Calculations on intermetallic La2Pt2Zn [Immm, orthorhombic] with SevenNet-0 (machine-learned potential) (remark: doubtful: it relaxed to a cell whose proportions differ from the given one's by over 8%) yield a G_Hill of 12.14 GPa, a polycrystalline Young's modulus (Hill) of 34.78 GPa, a ν_H of 0.433, a polycrystalline longitudinal sound velocity of 3.134 km s⁻¹, a polycrystalline shear wave velocity of 1.079 km s⁻¹ and a Debye temperature derived from elastic moduli of 127.8 K. Calculations on Ge1 Mg1 O8 P2 [C2/m, monoclinic] with revTPSS yield an electron effective mass of 0.55 m0. Calculations on Ba2 Co1 O2 Se2 Zn1 [P3m1, trigonal] with DFT-HSE06 (remark: not the ground state) yield a largest atomic spin magnetic moment of 2.477 μ_B. With DFT-PBEsol, we obtain for zinc mercury sulfide (Zn3HgS4) [Cmmm, orthorhombic] an E_form of -0.41 eV per atom. With DFT (LDA), we obtain for As1 O3 Sc1 [R3m, rhombohedral] a static ε_r of 9.7. With DFT-PBEsol, we obtain for 2H-VTe2 [P63/mmc] a net spin moment of 0.29 μB per atom. Calculations on La2YFe3Si6 [C2/m] with DFT-HSE06 yield a lowest optical phonon frequency at Γ (imaginary shown as negative) of 100.5 cm⁻¹. With DFT (LDA), we obtain for As1 Si1 Te2 Zr2 [P-4m2, tetragonal] (remark: without LO-TO splitting) an ω_max(Γ) of 338 cm⁻¹. Calculations on ruthenium oxide (Ru2O3) [C2/c, monoclinic] (using the Nb2O3 cell parameters) with DFT-PBEsol yield a mean density of states in a window of roughly ±0.2 eV centred on E_F of 0.672 states/eV per atom. Calculations on Al7 As4 Ga1 P3 Sb1 [Pm, monoclinic] with DFT-HSE06 yield a computed VBM–CBM gap of 1.36 eV. With PET-MAD-S 1.6 (machine-learned potential), we obtain for Sn2Pb3Si3 [Cmm2] (+1% biaxial strain in the (001) plane, other dimensions held) (remark: without LO-TO splitting) an ω_max(Γ) of 382 cm⁻¹. With DFT-PBEsol, we obtain for HfV2MoO6 [R3] (remark: doubtful) a net spin moment of 0.20 μB per atom.